tetragonal MnVP [P4/nmm, No. 129] was studied in MACE-MPA-0 (machine-learned potential), where its elastic stiffness constant C44 equals 91.85 GPa. The (11-20) surface of HgZnSeTe [R3m] (8.6 Å film) was studied in DFT (PBEsol), where its average nearest-neighbor distance ⟨d_NN⟩ equals 2.501 Å, its height difference between the highest and lowest nuclei in the film equals 6.952 Å and its shortest interatomic distance d_min equals 2.379 Å. monoclinic ReMoS4 [Cm, No. 8] was studied in DFT-LDA, where its enthalpy of formation equals -0.8 eV per atom. Within revTPSS, a neutral oxygen monovacancy (site 4 of 6) in orthorhombic MoZrHf2O8 [Amm2, No. 38] (24-atom host supercell) is found to have a theoretical largest eigenvalue gap in the neighborhood of the Fermi level of 1.415 eV and a theoretical ε(lowest unoccupied) − ε(highest occupied) of 0.189 eV.